{"compound": "YAgAu₆", "space_group": "C2/m", "method": "DFT-r2SCAN", "states at Fermi level with spin-orbit coupling [per eV per atom]": 0.35}